DFT results

* PbBiO2F in P21/m, (001) surface, 14.4 Å film: LDA electron affinity 2.70 eV
* tetragonal AgF$_4$La in No. 123, (101) surface plane, 6.6 Å thick: PBEsol electron affinity 3.29 eV
* monoclinic K$_2$PbSe$_4$Sn$_2$ in No. 12, (010) surface plane, 4.2 Å thick: HISS+SOC electron affinity 3.47 eV
* rhombohedral Br$_2$CaHg in No. 166, (11$\bar{2}$0) surface plane, 14.5 Å thick: PBEsol electron affinity 2.75 eV
* rhombohedral CdHgS$_2$ in No. 160, (11$\bar{2}$0) surface plane, 8.3 Å thick: r²SCAN electron affinity 4.55 eV
* Na$_2$O$_3$Ti, (001)-oriented slab, thickness ≈ 8 Å, Li substituted for the outermost Na: MGGAC electron affinity 2.55 eV
* tetragonal Hg$_2$MgTe$_5$Zn$_2$ in No. 119, (100) surface plane, 8.9 Å thick: r²SCAN electron affinity 3.97 eV
* tetragonal CuOSeY in No. 129, (100) surface plane, 3.8 Å thick: r2SCAN+D3(BJ)-ATM electron affinity 2.91 eV
* Ga5NP3As in R3m, (11-20) surface, 3.8 Å film: LDA electron affinity 3.75 eV
* Sb$_2$Te$_5$, neutral missing Te atom (3-fold site) in a sheet, 35-atom supercell: PBEsol electron affinity 4.33 eV
* rhombohedral F$_6$RhSr in No. 166, (11$\bar{2}$0) surface plane, 3.6 Å thick: HISS (remark: doubtful: this k-mesh is coarse for a metal) electron affinity 6.29 eV
* monoclinic GaIn$_5$Se$_5$Te in No. 8, two-dimensional (2D) nanosheet, 1-layer-thick film: TASK (remark: doubtful) electron affinity 3.59 eV
* monoclinic PbSSeSn in No. 8, (010) surface plane, 18.8 Å thick: HSE06 electron affinity 3.53 eV
* rhombohedral Al$_5$P$_2$Sb$_3$ in No. 160, (11$\bar{2}$0) surface plane, 4.2 Å thick: PBEsol electron affinity 3.79 eV
* Ga$_2$NP, (110)-oriented slab, ca. 9 Å thick, in the ordered crystal's own setting, outermost P sites occupied by Sb: PBEsol electron affinity 3.82 eV
* orthorhombic CaPb$_2$Te$_3$ in No. 71, (010) surface plane, 16.0 Å thick: HSE12 electron affinity 3.15 eV
* half-Heusler ScNiBi in F-43m, (110) surface, 4.4 Å film: HSE06 electron affinity 3.18 eV
* tetragonal Ag$_2$HgSe$_4$Si in No. 121, (100) surface plane, 14.6 Å thick: PBEsol electron affinity 5.23 eV
* monoclinic Mg$_2$SSe$_4$Zn$_3$ in No. 8, (010) surface plane, 8.1 Å thick: HSE06 electron affinity 3.29 eV
* CdZnS2, (110) film, about 10 Å thick ({21-30} on the underlying hexagonal axes): PBEsol electron affinity 4.25 eV
* KCuCl2, (11-20) film, about 10 Å thick (on the ordered crystal's own axes): LDA electron affinity 2.59 eV
* monoclinic Ag$_2$GeHgS$_3$Se in No. 8, (010) surface plane, 15.9 Å thick: HSE06 electron affinity 4.95 eV
* I$_2$Mg$_2$Se, S-on-Se substitution in a sheet, on 1 of 7 sublattice sites: PBEsol electron affinity 3.52 eV
* orthorhombic F$_6$Pb$_2$Sr in No. 71, (001) surface plane, 12.4 Å thick: r2SCAN+rVV10 electron affinity 1.91 eV
* monoclinic Mg$_2$N$_3$Ta in No. 15, (110) surface plane, 14.9 Å thick: HSE06 electron affinity 1.92 eV
* In2S3 in R-3c, (11-20) surface, 9.9 Å film: PBEsol electron affinity 5.57 eV
* monoclinic PtSe$_4$Ti in No. 12, two-dimensional (2D) nanosheet, 3 ML: HSE12 (remark: doubtful: this k-mesh is coarse for a metal) electron affinity 4.63 eV
* monoclinic Ga$_2$Se$_3$ in No. 12, two-dimensional (2D) nanosheet, 2 ML: rVV10 electron affinity 4.45 eV
* cubic CaNaP in No. 216, (110) surface plane, 4.7 Å thick: TASK electron affinity 0.67 eV
* cubic Cs$_2$F$_6$IrK in No. 225, (110) surface plane, 12.8 Å thick: r²SCAN electron affinity 1.47 eV
* MgYCuP2 in P3m1, (11-20) surface, 16.0 Å film: r²SCAN electron affinity 3.20 eV
* cubic AuPSr in No. 198, (110) surface plane, 9.3 Å thick: HSEsol electron affinity 1.74 eV